{"formula": "bixbyite In2O3", "sg": "Ia-3", "case": "Be on In's site, charge +1, spin 1, on the In site with 6 O at a mean 2.19 Å, about C1 symmetry, nucleus: In with 6 O at 2.11 to 2.25 Å, 2.25 Å from the atom with the most spin", "xc": "PBEsol on HSE06 geometries", "remark": "a lower, rearranged state exists; the isotropic part lacks core polarization", "¹¹⁵In isotropic hyperfine constant [MHz]": -32.9, "¹¹⁵In anisotropic HF coupling A_aniso (A∥ = A_iso + 2A_aniso) [MHz]": -1.02}